band alignment in G0W0 (on r2SCAN's bands) predicts that the (100) surface of IrSbSe4 (C2/m) has an ionisation potential of the most stable crystal face from one-shot GW of 6.05 eV and an electron affinity from one-shot GW of 5.06 eV.

r2SCAN+U predicts that a (103)-oriented surface of triclinic O₁₁V₆ (P1̄) (on: cation) has an adsorption energy of CO at a cation site of -0.72 eV.

r2SCAN predicts that a (111)-oriented surface of monoclinic Cu₂MgSSe₃Si (Cm) has a surface energy σ of 0.51 J m⁻².

r2SCAN+rVV10 predicts that CaHg2 (P6/mmm) has a volume of 24.5 A^3/atom.

r2SCAN predicts that monoclinic MnO₄₈Rh₈Sr₇Te₈ (C2) (remark: the magnetic order is undecided) has a max. atomic moment of 4.39 μB, a volume magnetization μ_0M of 0.04 T and an energy advantage of parallel spin alignment over the best alternative arrangement of -1 meV per magnetic atom.

r2SCAN gives triclinic C₁₆Nb₈ScTi₇ (P1̄) a calculated density of 6.30 g/cm³, an energy above the convex hull of competing phases of 11 meV per atom, a cohesive energy of the solid of 7.39 eV/atom and an electronic DOS g(E_F) of 0.29 per eV per atom.

r2SCAN, against HSE06's band edges gives Fe in an interstitial position (Feᵢ) in tetragonal BeP₄Si₂Zn (I4̄) an E_C − E_D of 0.92 eV and a deepest defect transition level, from the nearer of the VBM and CBM of 0.92 eV.

r2SCAN+U predicts that MgO (Fm-3m) has a net magnetization of 0.00 Bohr magnetons per atom.

r2SCAN predicts that a (102)-oriented surface of tetragonal AgSbSnY (P4/nmm) has a surface energy σ of 0.80 J m⁻².

r2SCAN+rVV10 gives a (100)-oriented surface of orthorhombic Bi₄NaTl (Cmcm) (remark: perhaps lowered by a distortion) a surface energy σ of 0.42 J m⁻².

revTPSS gives ε-NTa (P6̄2m) a net magnetization of 0.00 Bohr magnetons per atom.

r2SCAN predicts that rhombohedral Mg₃Rh₃Sb (R3̄m) has a shear modulus μ of 56 GPa and an elastic modulus of 145 GPa.